{"compound": "Pt4Au", "system": "(101)-oriented film, around 10 Å thick, {531} surface in the parent cubic setting, substitutional Cu on the outermost Pt sites", "method": "HSE06", "work function Φ [eV]": 4.84}
{"compound": "WPd4Au", "space_group": "Pmmm", "system": "Ni substitutional on Pd (Ni_Pd) (next to 4 Au, 7 Pd and 1 W), 1 out of 24", "method": "HSE12s", "near-Fermi-level density of states (DOS, window half-width ≈ 0.4 eV) [states/eV per atom]": 0.413}
{"compound": "FeZn3", "space_group": "I4/mmm", "method": "GAM", "net magnetization [Bohr magnetons per atom]": 0.54}
{"compound": "NbCr2SeS5", "space_group": "Cm", "method": "PBEsol+DMFT", "largest lasting magnetic moment of any d shell in the paramagnetic regime [Bohr magnetons]": 2.755, "largest equal-time local magnetic moment of any d shell [Bohr magnetons]": 3.079}
{"compound": "ordered Na0.5Li0.5VSe1.5S0.5", "space_group": "C2/m", "method": "PBEsol", "atomic volume [Å³/atom]": 16.8}
{"compound": "V3S2", "space_group": "I4/mmm", "method": "LDA", "calculated band gap [eV]": 0.00}
{"compound": "La4Ir2Rh(0 0 1)", "space_group": "C2/m", "system": "12.6 Å thick layer", "method": "vdW-DF2", "remark": "doubtful: it includes the strain energy of another functional's geometry", "γ_surf [J/m²]": 0.77}
{"compound": "Mo6Cr7(10-11)", "space_group": "R-3m", "system": "12.3 Å thick layer", "method": "LDA", "calculated band gap [eV]": 0.00}
{"compound": "SnGe5Si8", "space_group": "R3m", "system": "neutral Ge-site vacancy (V_Ge) (site 3 of 5), supercell of 42 atoms", "method": "HSE06", "remark": "doubtful: a label or description may not fit the structure that was computed", "near-Fermi-level density of states (DOS, window half-width ≈ 0.4 eV) [states/eV per atom]": 0.125}
{"compound": "WTe2", "space_group": "Pmn21", "method": "r2SCAN", "remark": "doubtful: it includes the strain energy of another functional's geometry", "formation energy from the elements [eV atom⁻¹]": -0.12, "experiment": "formation enthalpy = -38 kJ/mol, or -0.131 eV/atom (single crystal, 298.15 K, fluorine combustion calorimetry)"}
{"compound": "Hf3Zn3N", "space_group": "Fd-3m", "system": "Nb substitutional on Hf (Nb_Hf), 1 out of 12", "method": "r2SCAN", "near-Fermi-level density of states (DOS, window half-width ≈ 0.4 eV) [states/eV per atom]": 0.534}
{"compound": "HfTaAg(1 1 0)", "space_group": "P4/nmm", "system": "14.4 Å thick layer", "method": "HSE06", "work function Φ [eV]": 4.46}